Calculations on Mg2AgZnHg2 [C2/m, no. 12] with DFT (r2SCAN) (remark: doubtful: the cell and its end members may not have kept one structure) yield an energy relative to the composition-weighted average of Mg2AgZn3 and Mg2AgHg3 in their R-3m forms of -8.750 meV per atom.

Calculations on Mg2AgZn2Hg [C2/m, no. 12] with rSCAN (remark: doubtful: it includes the strain energy of another functional's geometry) yield an energy relative to the composition-weighted average of Mg2AgZn3 and Mg2AgHg3 in their R-3m forms of -2.777 meV per atom.